{"compound": "Al2SSeTe", "space_group": "Cm", "method": "PET-OMat-S+D3(BJ) (machine-learned potential)", "shear modulus (VRH average) [GPa]": 18.14, "Hill-averaged Young's modulus [GPa]": 45.20, "Poisson's ratio ν_H in the Hill approximation": 0.245, "longitudinal sound speed in the polycrystalline material [km/s]": 3.761, "isotropic aggregate V_S [km/s]": 2.184, "θ_D^el [K]": 245.0}
{"compound": "PdNi2Al", "space_group": "P4/mmm", "system": "ε_[001] = -1%, uniaxial", "method": "PET-OMat-S (machine-learned potential)", "cell volume per atom [Å³/atom]": 12.5}